Calculations on a free-standing 2D crystal of GeS (ε_biax = -0.5% in plane) with PBEsol+D3(BJ) (remark: doubtful: it relaxed to a cell whose proportions differ from the given one's by over 8%) yield an electron affinity of 3.36 eV.
Calculations on Ga3AlP4 (P-4m2, #115) with LDA yield an elastic Debye temperature of 463.6 K.
With LAK, we obtain for HfCoGa5 (P4/mmm, #123) a density of states within about 0.2 eV of the Fermi level of 0.328 states/eV per atom.
Calculations on Al4TeSe2S (P3m1) with LDA yield a hole mass (harmonic mean over directions) of 0.306 m_e.
With PBE, we obtain for CoNi2TeO6 (R3, #146) ((0001) plane strained biaxially by +3%, remaining dimensions unchanged) a largest spin moment on one atom of 2.524 μB, an energy relative to the unstrained cell of 21.26 meV/atom and a mean in-plane stress, positive in tension of 10.27 GPa.
With SevenNet-l3i5 (machine-learned potential), we obtain for LiNiO6Cl (P312, #149) (remark: without LO-TO splitting) a highest zone-center phonon frequency of 608 cm-1.
With MACE-MPA-0+D3(BJ) (machine-learned potential), we obtain for AuAgO8Br2 (R3m, #160) (remark: without LO-TO splitting) a highest zone-center phonon frequency of 790 cm-1.
Calculations on PbGeCO6 (P2, #3) (under an applied pressure of 5 GPa) with HSE06 yield a calculated smallest direct gap of 2.491 eV.